Computed values

P2TeO8 (space group C2/m) by HSE06@PBE → calculated E_g (direct) 2.762 eV